Computed values

- breaking of the Si-O bond in a cluster model of SiO₂, Si(OH)F₂-OSiH₃, on reaction with H₃PO₄ in the aqueous phase, associative pathway, 6 additional explicit waters, etchant concentration 1 mol/L: ωB97M-V/SMD//B3LYP-D4 (remark: this method missed its lab check; in ωB97M-V/SMD it lies below a neighboring minimum, so is no barrier from that side) ΔG of TS2 vs. separated reactants (H transfer, 25 °C) 53.0 kJ/mol, ΔG(separated reactants → Si-O cleavage TS3) at 25 °C 55.6 kJ/mol
- Ru at the Rh(111)/β-Si₃N₄(0001) coincidence interface, one solute per 1.56 nm² of interface, lattice-matched at 25:3 surface cells with a 30° twist, mismatch strain of 2% and 2% taken up by Si₃N₄: DFT (PBEsol) (remark: the same calculation in r2SCAN missed its lab check; an idealized interface, with no sites tried inside the Si3N4; the fracture surfaces are metastable; includes a transfer of charge that parted faces wouldn't have) change in Griffith work of interfacial separation per solute atom (Rice-Wang, negative if embrittling), solute on the Si₃N₄ fracture surface 1.87 eV
- rhombohedral LaAlO3 [R-3c], interstitial H next to interstitial H, charge +2, Ci symmetry, local vibrational mode: the 3rd highest of 5, shared by the defect's H and H: PBEsol at r2SCAN's lattice ω_harm 1153 1/cm
- single Zn adatom on F-terminated Si(111) (one F per surface Si atom): DFT (PBEsol) (remark: the same calculation in r2SCAN+rVV10 missed its lab check on barriers; an idealized termination) hopping diffusion barrier E_hop along the lowest-barrier direction 0.010 eV
- RuTi [#221], vacancy-mediated silver diffusion, substituting for Ru, as a complex with a vacant Ru site: DFT (r2SCAN) (remark: not checked against measurements) solute–vacancy binding enthalpy at 0 K (positive when the pair is bound) 0.10 eV
- an O vacancy with added F near the interface of Al-doped HfO2/SiO2 on Si(001), 0.5 Å into the amorphous SiO2 from interface 2, the first interface of SiO2 with HfO2: hybrid DFT (HSE06) (remark: one site in one model; the passivant doesn't stay bonded at the defect) M_tot (spin) for charge state -1 0.00 μB, d_min of the F atom (bond to Al, q = -1) 1.881 Å, partial charge of the fluorine atom from intrinsic atomic orbitals, charge state -1 -0.53 e
- amorphous indium-zinc oxide (5:1 In:Zn), O atom (bonded to 2 In and 1 Zn at 1.89 to 2.12 Å), non-defective cell, melt-quench realization 4: r2SCAN with semicore states (remark: such values missed their lab check; a learned potential made the glass) oxygen-17 quadrupolar coupling C_Q 6.37 MHz
- bare amorphous InGaZnO₄, one impact of a neutral 25 eV H atom, 0 K slab, normal-incidence trajectory whose line lies 0.86 Å from O 2.0 Å under the top and 1.02 Å from Zn 2.0 Å under the top, taken at the projectile's force maximum: r2SCAN molecular dynamics (remark: one trajectory, not a mean; a learned potential made the glass) force acting on the projectile 14.0 eV/Å, projectile–nearest O distance 0.93 Å, E_kin,proj 21.30 eV
- the aqueous cleavage of the Ge-N bond of GeF3-NH2 (a cluster model of the oxidised surface of a nitride of Ge) by water, 3 further explicit waters, in pure water, associative path: ωB97M-V/SMD//B3LYP-D4 (remark: this method missed its lab check; no saddle was found, so a constrained structure stands in for it) activation free energy from the separated reactants to the first transition state (Ge–O bond formation) at 25 °C 28.1 kJ/mol
- MoC [P-6m2], Ir migration by the vacancy mechanism, on Mo's site, paired with a vacancy of Mo: RPBE on r2SCAN geometries (remark: not checked against measurements) solute–vacancy binding enthalpy at 0 K (positive when the pair is bound) 0.52 eV
- amorphous In-Ga-Zn-O (In:Ga:Zn = 1:4:1), O atom (neighbours Ga at 1.88 Å (which has 4 O), Zn at 2.03 Å (4 O), Zn at 2.03 Å (4 O), In at 2.14 Å (6 O)), defect-free, melt-quenched sample 1, broadened by 1 eV, energy scale aligned to the experimental peak of ZnO: LAK with a full core hole on r2SCAN geometries (remark: not checked against measurements; a learned potential made the glass) O K-edge absorption cross section at the 1st of 2 peaks 1.25 Mb, O K-edge absorption cross section at the 2nd of 2 peaks 0.84 Mb
- amorphous In-Ga oxide (In:Ga = 2:1), In atom (neighbours O at 2.11, 2.20, 2.38, 2.39, 2.48 and 2.60 Å; H at 1.75 Å; nearest metal In at 3.06 Å; 1.75 Å from the defect) at interstitial H (charge -1; as H on metal; nearest metals In at 1.7 Å, Ga at 2.6 Å, In at 2.8 Å, In at 3.0 Å and In at 3.4 Å): LAK ΔSCF on r2SCAN geometries (remark: not checked against measurements; a learned potential made the glass; usually not the lowest form at this charge; includes a lasting rearrangement of the glass; without the cell's charged background, about 0.2 eV higher per unit of positive charge) In 3d BE shift vs. mean In BE of the defect-free film 0.09 eV
- the reaction Al(N(CH3)2)Cl2* → AlCl2* + N(CH3)2* on Al-terminated Ni2Al3(10-11): RPBE//rev-vdW-DF2 activation energy from the adsorbed reactant 0.93 eV, apparent activation energy relative to the gas-phase reactant -0.86 eV
- rutile SnO2 [P42/mnm], Sc on Sn's site, net spin 1 μB at charge 0 and 0 μB at charge -1: DD-r2SCAN (remark: such barriers missed their lab check, and real ones can be far lower) electron capture barrier Eb (classical, CCD, initial charge state q = 0) 0.35 eV
- amorphous gallium-zinc oxide (1:5 Ga:Zn), O atom (bonded to 1 Ga and 2 Zn; 1.83 Å from the defect) at interstitial H (charge +1; as a hydroxyl; nearest metals Zn at 2.4 Å, Ga at 2.5 Å, Zn at 2.6 Å, Ga at 2.6 Å and Zn at 2.8 Å): HSE06 on r2SCAN geometries (remark: such values missed their lab check; a learned potential made the glass) oxygen-17 quadrupolar coupling C_Q 3.68 MHz
- rhodium silicide [#62], manganese interstitial: optB86b-vdW on r2SCAN geometries Mn magnetic moment 1.60 μB
- SiO2 on the polar faces of GaN, Ga atom (bonded to 3 N at 1.98 to 2.02 Å; 3.0 Å from the defect's centre; 0.6 Å into the GaN from the interface at the Ga face (0001) of GaN) at an O vacancy with added F (charge 0; spin moment 1 μB; 1.0 Å into the amorphous SiO2 from the interface at the Ga face (0001) of GaN) in a stack: r2SCAN ΔSCF on HSE06 geometries (remark: atoms' shifts narrowly missed their lab check; one small model of the interface; the mean of any spin-split line) shift in the gallium 2p core-electron binding energy from its mean inside the pristine GaN -0.24 eV
- amorphous indium-gallium oxide (3:1 In:Ga), In atom (with a share of the trapped electrons; neighbours O at 2.07, 2.10, 2.11 and 2.54 Å; nearest metal Ga at 2.67 Å; 1.87 Å from the defect) at an O vacancy holding one H (charge -1; as H on metal; the missing O was bonded to 3 In and 1 Ga; nearest metals Ga at 1.7 Å, In at 1.9 Å, In at 2.4 Å, In at 2.5 Å and In at 3.6 Å): DFT (r2SCAN) (remark: a learned potential made the glass; it may ionize in a larger cell; metals trap two of the electrons, and in HSE06 such forms are almost never as stable as charge +1) sphere-projected s population difference for the same atom (defective minus defect-free) 0.08
- isolated slab with 5 metal-atom layers built from bulk Fm-3m HfO₂ in the (111) orientation, H₂O adsorbed on both faces, 4 per 44 Å² on each: r2SCAN+rVV10 (remark: not checked against measurements; the film left that phase as it relaxed, and what it became depends on the search; sensitive to the arrangement of H) absolute value of the vacuum-level discontinuity across the film 0.00 eV
- intermediate in the aqueous cleavage of the Si-Si bond of SiF3-SiH3 (a cluster model of silicon) by acid hydrolysis with H3O⁺, 3 further explicit waters, etchant at 1 mol/L, associative path; at this point: adduct: B3LYP-D4/C-PCM d(Si–Si) for the bond to the leaving group 2.343 Å, Si-O bond length (entering group) 1.696 Å, angle θ between the newly formed bond and the bond to the leaving group (LG) 125 °
- zinc-blende ZnS [F-43m], Cu on Zn's site, net spin 1 μB at charge 0 and 0 μB at charge -1: DD-r2SCAN E(-1/0) - E_VBM 1.34 eV, E_CBM - E(-1/0) 2.60 eV [measured: ZnS (zinc blende, F-43m): defect level above the valence band 1.2 eV (for Cu, acceptor)]
- gas-phase ion-pair formation e⁻ + BMe2(SiMe3) → BMe(SiMe3)⁺ + CH3⁻ + e⁻: PBE0-D3(BJ)//ωB97X-D3(BJ) (remark: not checked against measurements) thermodynamic threshold energy at 0 K 10.22 eV
- luzonite Ga₀.₇₅Al₀.₂₅As, rhenium incorporated on the aluminum sublattice, ordered phase of the alloy: hybrid DFT (HSE06) (remark: spin-orbit coupling matters here, and is left out; less sure for a partly filled d or f shell) E(0/+1) - E_VBM 0.38 eV, E_CBM - E(0/+1) 1.30 eV
- cadmium sulphide [#216], under (111)[11-2] shear, all other stress components relaxed: DFT (r2SCAN) change in volume when sheared to 42% strain -7.8 %, change in volume when sheared to 43.5% strain -8.3 %, change in volume when sheared to 45.5% strain -9.1 %, change in volume when sheared to 49% strain -10.6 %
- ordered Hf₀.₅Zr₀.₅O₂ [#7], complex formed by a vacant oxygen site and scandium incorporated on the hafnium sublattice, polar orthorhombic phase, Hf and Zr in alternate (001) planes, charge +2, spin 1/2, on the O site with 2 Hf and 1 Zr at a mean 2.11 Å, about C1 symmetry, nucleus: Hf with 7 O at 2.06 to 2.26 Å, 3.16 Å from the atom with the most spin: DD-PBE0 on HSE06 geometries (remark: the isotropic part lacks core polarization) isotropic hyperfine coupling constant of ¹⁷⁷Hf -1.46 MHz, ¹⁷⁷Hf dipolar HFC A_dip (A∥ = A_iso + 2A_dip) 0.26 MHz
- reaction AlH3(N(CH3)3)* → AlH3* + N(CH3)3* on Al/Ni-terminated NiAl(110) precovered with 3.7 (Cp) per nm², surface cell area 1.64 nm²: harmonic transition-state theory on optB88-vdW//rev-vdW-DF2 (remark: the same calculation in rev-vdW-DF2 missed its lab check on clean surfaces' barriers; the layer rearranges into a higher form than its reference, and a lower one may exist; only an estimate, as no saddle converged; may be too fast, as any rise to the separated fragments isn't counted) log₁₀ of the forward rate constant kf (s⁻¹) at 200 °C 5.8, log₁₀ of the forward rate constant kf (s⁻¹) at 300 °C 7.3, log₁₀ of the forward rate constant kf (s⁻¹) at 400 °C 8.3
- EtOH adsorbed on bare tetragonal W2N(001), of the β-Mo2N type, 0.68 intact molecules per nm²: rev-vdW-DF2 (remark: the same calculation in r2SCAN+rVV10 missed its lab check; the surface is metastable, as it has a lower form) adsorption energy (negative if bound) -1.19 eV
- Al substituting for Ni at the Si-terminated NiSi₂(111)/Ti-terminated TiN(111) coincidence interface, most open Ni site substituted (one solute per 0.88 nm²), 7:12 commensurate cells, misorientation 10.9°, TiN strains -2.8% and -2.8%: DFT (r2SCAN) (remark: not checked against measurements; an idealized interface, with no sites tried inside the TiN) bulk-to-segregation-site energy difference for the solute, substitutional in bulk NiSi₂ as reference (negative = exothermic segregation) -1.07 eV
- HfSi(210) surface reaction SiF₄* → SiF₃* + F* (Si-terminated slab, cell edges b < c < a): rev-vdW-DF2 (remark: DFT didn't follow the whole path) stretched Si-F bond length in the TS geometry (bond breaking) 1.67 Å, magnitude of the imaginary frequency at the transition state in the rigid-slab approximation 45 1/cm, q_Bader(ads) at the TS -0.36 e, zero-point energy contribution to the forward activation barrier -0.03 eV
- reaction Hf(MeCp)2(NH3)* → Hf(MeCp)2(NH2)* + H* on Hf/N-terminated HfN(100): rev-vdW-DF2 (remark: this method missed its lab check) activation energy from the adsorbed reactant 0.39 eV
- CH adsorbed on Rh(100): rev-vdW-DF2 net Bader charge of the adsorbate -0.40 e, ΔΦ_ads at an area of 1.16 nm² per adsorbate -0.11 eV, harmonic ν_max of the adsorbate 2880 1/cm
- amorphous Ga-Zn oxide (Ga:Zn = 1:1), Zn atom (with a share of the trapped electrons; neighbours O at 1.89 and 2.01 Å; nearest metal Ga at 2.32 Å; 2.31 Å from the defect) at interstitial H (charge -1; as a hydroxyl; nearest metals Zn at 2.3 Å, Zn at 2.4 Å, Ga at 2.6 Å, Zn at 2.9 Å and Ga at 2.9 Å): LAK ΔSCF on r2SCAN geometries (remark: not checked against measurements; a learned potential made the glass; metals trap two of the electrons; includes a lasting rearrangement of the glass; without the cell's charged background, about 0.2 eV higher per unit of positive charge) Zn 2p BE shift vs. mean Zn BE of the defect-free film 0.57 eV